Calculated properties

Calculations on intermetallic ErPt [Pnma, #62] (no spin) with r2SCAN meta-GGA yield a density of 14.21 g/cm³ and a DOS at E$_F$ of 0.518 per eV per atom.